We ran HSE12s on monoclinic Y-Co-Sn compound Y4Co2Sn5 (space group C2/m) and found that its electronic DOS in a window of about ±0.4 eV centered on the Fermi energy is 0.422 states/eV per atom.

When Mo2Re2S7Se (space group P3m1) is calculated with HSE06+D3(BJ), the electronic DOS in a window of about ±0.4 eV centered on the Fermi energy is 0.371 states/eV per atom.

When trigonal iridium germanide (IrGe4) (space group P3121) (+2% uniaxial strain along [11-20], other dimensions held) is calculated with r²SCAN, the electronic DOS in a window of about ±0.4 eV centered on the Fermi energy is 0.203 states/eV per atom, the strain energy per atom is 4.250 meV atom⁻¹ and the tension-positive uniaxial stress is 3.839 GPa.

When WSn3S2Se6 (space group P3m1) is calculated with HSE, the electronic DOS in a window of about ±0.4 eV centered on the Fermi energy is 0.116 states/eV per atom.

When hexagonal Hf-Fe-Co compound Hf2FeCo3 (space group P63/mmc) is calculated with GGA-PBEsol, the electronic DOS in a window of about ±0.4 eV centered on the Fermi energy is 1.230 states/eV per atom, the spin polarisation near the Fermi level is -12.86 % and the largest atomic spin magnetic moment is 1.236 μ_B.

We ran DFT-LDA on hexagonal La-Bi compound La5Bi3 (space group P63/mcm) and found that its electronic DOS in a window of about ±0.4 eV centered on the Fermi energy is 0.984 states/eV per atom.

We ran rMS-RPBEl on monoclinic Ge3Si5Zr4 (space group Cm) and found that its electronic DOS in a window of about ±0.4 eV centered on the Fermi energy is 0.296 states/eV per atom.

When orthorhombic magnesium cadmium boride (MgCdB4) (space group Fmmm) is calculated with r2SCAN+D4, the electronic DOS in a window of about ±0.4 eV centered on the Fermi energy is 0.211 states/eV per atom.

When orthorhombic hafnium tantalum nitride (Hf3Ta5N8) (space group Amm2) is calculated with rVV10, the electronic DOS in a window of about ±0.4 eV centered on the Fermi energy is 0.330 states/eV per atom.

When tetragonal gold indium fluoride (AuInF5) (space group P4/n) is calculated with HSE06+D3(BJ) (remark: doubtful: differences from other cells or methods may come from unequal k-meshes, smearings or other settings), the electronic DOS in a window of about ±0.4 eV centered on the Fermi energy is 0.084 states/eV per atom.

We ran GGA-PBEsol on orthorhombic titanium niobium oxide (Ti3NbO8) (space group Cmmm) and found that its electronic DOS in a window of about ±0.4 eV centered on the Fermi energy is 0.670 states/eV per atom, its spin polarisation near the Fermi level is 41.40 % and its largest atomic spin magnetic moment is 0.243 μ_B.

We ran GGA-PBEsol on trigonal cesium lithium mercury fluoride (CsLiHgF6) (space group P312) and found that its electronic DOS in a window of about ±0.4 eV centered on the Fermi energy is 0.604 states/eV per atom.